Simulation summary

## ordered KNaSi0.5Ge0.5As2 in C2
PET-OMAD-S (machine-learned potential) results
volume: 27.3 A^3/atom